First-principles data

Calculations on Y incorporated on the Hf sublattice complexed with P incorporated on the Si sublattice in zircon-type hafnium silicate (most stable configuration of each charge state) with HSEsol (remark: not checked against measurements) yield a lowest principal elastic dipole moment at charge -2 and EF = Ev (positive sign: defect expands the lattice) of 17.0 eV, an intermediate principal double-force moment of the defect (elastic dipole, positive = expansive), charge -2, Fermi level at the top of the valence band of 19.2 eV and a largest principal elastic dipole component, q = -2, Fermi level referenced to and set at the VBM (positive sign for lattice dilation) of 27.8 eV.

With DFT-PBEsol, we obtain for the band of the bend of OH bonded to Hf and Si (one mode per cell) at the reacting site after the step O-HfCl3* + HCOOH → O-HfCl2(O2CH)* + HCl (earlier: HfCl4 binds at O-H and loses Cl as HCl) on OH-terminated α-cristobalite SiO₂(101) with 4.9 single Si-OH groups per nm² (cell covering 1.6 square nanometres) (remark: not checked against measurements; another conformer than in r2SCAN+rVV10; the product may have lower forms; rough, from few k-points) an in-plane infrared intensity Ix + Iy per cell of 130 km/mol.

Calculations on a surface Ge atom (bonded to 3 Ge, and to N of the adsorbate; 0.5 Å below the adsorbate-free surface's top heavy atom; one of 2 alike) beside the adsorbed product of the step Hf(NMe2)3* → Hf(NMe2)2* + NMe2* (earlier: Hf(NMe2)4 dissociates at its bond to NMe2) on bare Ge(100) slab with p(2×2) dimer buckling (adsorbate coverage of 0.78 per nm²) with r2SCAN ΔSCF on r2SCAN+rVV10 geometries (remark: its lab check passed, but had no case like this; a 3p hole stands in for the 3d one; the product may have lower forms) yield a Ge 3d5/2 BE (vs. E_vac of the adsorbate-free surface, one-point calibration to experiment) of 34.02 eV, a Ge 3d5/2 CLS relative to the substrate component of 0.22 eV, an initial-state term of ΔEB(Ge 3d5/2) relative to the substrate line of 0.04 eV and a final-state contribution to the Ge 3d5/2 core-level shift relative to the substrate peak of 0.18 eV.

With r2SCAN molecular dynamics, we obtain for the recoil ejection of Si from the surface of clean Si₀.₅Ge₀.₅(100)-p(2×2) surface with buckled dimers (kick along the outward normal to the Si atom, which has 3 Si-Ge and 1 Si-Si bonds to the surface and lies 1.55 Å below the highest atom, 1.22 nm² cell at 0 K, one trajectory after a recoil of 9.686 eV) a magnetisation integrated within the Si's atomic spheres at t = 61.34 fs of 0.33 μB, a magnetisation integrated within the Si's atomic spheres at t = 75.01 fs of 0.42 μB, a magnetisation integrated within the Si's atomic spheres at t = 94.04 fs of 0.51 μB and a magnetisation integrated within the Si's atomic spheres at t = 116.33 fs of 0.55 μB.

Calculations on Be incorporated on the Ga sublattice complexed with Be incorporated on the Ga sublattice in wurtzite gallium nitride [#186] (charge -1, spin 1/2, about Cs symmetry, nucleus: Ga with 4 N at 1.93 to 1.98 Å, 2.88 Å from the atom with the most spin) with DFT-HSE06 yield a CQ(⁶⁹Ga) of -11.5 MHz, an electric field gradient asymmetry parameter of 0.71, a spin density integrated over the atom's Voronoi cell of -0.002 electrons, an atomic s spin population ρs (PAW sphere) of -0.001 electrons and a p-projected spin magnetization within the atom's PAW sphere of -0.003 electrons.

Calculations on gaseous Ti(OtBu)4 (name: tetrakis(tert-butoxo)titanium) with ωB97M-V//ωB97X-D3(BJ) yield an O(2p) character of the hole left by vertical ionisation of 74 %, a C(2p) character of the hole left by vertical ionisation of 19 % and a root-mean-square (RMS) radius of the orbital from which the electron is removed in vertical ionization of 2.1 Å.

With DFT-r2SCAN, we obtain for an O atom (bonded to 2 Ga and 1 Zn; 1.84 Å from the defect) at an O vacancy (charge +2; the missing O was bonded to 1 Ga and 3 Zn; nearest metals Zn at 2.2 Å, Ga at 2.2 Å, Zn at 2.2 Å, Zn at 2.6 Å and Ga at 3.2 Å) in In-Ga-Zn oxide (amorphous, 2:1:3 metal atomic ratio) (remark: not checked against measurements; a learned potential made the glass; includes a lasting rearrangement of the glass; without the cell's charged background, about 0.2 eV higher per unit of positive charge; with the core hole its sign may differ) an initial-state ΔBE(O 1s) vs. the O mean in the defect-free film of 0.45 eV and an initial-state oxygen 1s core-electron binding energy minus that of the same atom without the defect of 0.70 eV.

Calculations on the reaction SiH2I2* → SiH2I* + I* on Si-terminated MnP-type RhSi(011) (axes b < a < c) precovered with 8.8 Cl per nm² (1.58 nm² cell) with RPBE//rev-vdW-DF2 (remark: a lower path may have been missed) yield a reverse activation barrier from the separately adsorbed products of 1.37 eV.

Calculations on O2 adsorbed on Ir(111) precovered with 7.8 Cl per nm² (1.03 nm² cell) with RPBE//rev-vdW-DF2 (remark: the same calculation in rev-vdW-DF2 missed its lab check on clean surfaces; the layer rearranges into a higher form than its reference, and a lower one may exist; the search may have missed a lower arrangement of the layer) yield an E_ads (negative if bound) of 0.04 eV and a coverage-induced change in adsorption energy from the clean surface (positive if weaker) of 0.91 eV.

With PBEsol on HSE06 geometries, we obtain for Lu incorporated on the Hf sublattice in o-hafnium oxide [#29] (defect charge 0, electron spin 1/2, point symmetry ~C1) (remark: a lower, rearranged state exists; the defect's images may have set the spin's place; the electron may be partly the host's own) a summed spin population Σρ(Hf) of -0.03 electrons, a summed spin population Σρ(Lu) of 0.02 electrons and a summed spin population Σρ(O) of 1.01 electrons.

With HSE06 (relaxed in HSE06), we obtain for interstitial H in amorphous In-Ga-Zn oxide (In:Ga:Zn = 4:1:1) (174-atom sample no. 7) (remark: a learned potential made the glass; the activation energy is too high, to judge by measurements; corrected for the glass's own relaxation) a macroscopic migration barrier, highest saddle on the easiest long-range path minus deepest-site energy, q = +1 of 0.94 eV.

With rev-vdW-DF2, we obtain for CH2CHCHC adsorbed on Al/Cu-terminated θ-CuAl2(101) (remark: the surface itself rearranges) a net charge of the adsorbed species by Bader analysis of -2.61 e, an adsorbate-induced work function change, one adsorbate per 1.41 nm² of -0.22 eV and a highest harmonic vibrational frequency of the adsorbate of 3012 cm-1.

With a collision-limit estimate on CCSD(T)//PBE0-D3(BJ), we obtain for the gas-phase reaction Al(allyl)3 → Al(allyl)2 + allyl (remark: not checked against measurements; the program warned about an electronic state) a log10 of an upper bound on the high-pressure rate constant in s⁻¹ at 400 °C of -1.2.

Calculations on an In atom (bonded to 5 O; to 6 O without the defect; 2.36 Å from the defect) at an O vacancy (charge 0; the missing O was bonded to 3 In and 1 Ga; nearest metals In at 1.9 Å, In at 2.1 Å, In at 2.4 Å, Ga at 2.4 Å and Ga at 3.7 Å) in In-Ga-Zn oxide (amorphous, 3:2:1 metal atomic ratio) with DFT-r2SCAN (remark: such values missed their lab check, which had only other elements; a learned potential made the glass; it may ionize in a larger cell) yield a ¹¹⁵In NMR quadrupolar coupling parameter C_Q of 232 MHz and a quadrupolar asymmetry parameter ηQ of 0.36.

Calculations on Mg incorporated on the Ga sublattice complexed with Mg incorporated on the Ga sublattice in β-gallium oxide (charge 0, spin 1, on the Ga site with 4 O at a mean 1.84 Å and the Ga site with 6 O at a mean 2.00 Å, about C1 symmetry, nucleus: O with 2 Ga at 1.90 to 2.05 Å and 1 Mg at 1.99 Å, 3.17 Å from the atom with the most spin) with DFT-HSE06 yield a p-projected spin magnetization within the atom's PAW sphere of 0.581 electrons.

Calculations on Ge on Al's site next to Ge on Al's site in alpha-Al2O3 [R-3c] (charge +1, spin 1/2, about C3 symmetry, nucleus: O with 4 Al at 1.85 to 1.97 Å, 4.19 Å from the atom with the most spin, mean of 3 alike) with PBEsol on HSE06 geometries (remark: this charge is never the stable one) yield an isotropic ¹⁷O HFCC of -4.96 MHz, a ¹⁷O anisotropic HFCC A_aniso (A∥ = A_iso + 2A_aniso) of -0.64 MHz, a CQ(¹⁷O) of 2.09 MHz and a spin density integrated over the atom's Voronoi cell of 0.004 electrons.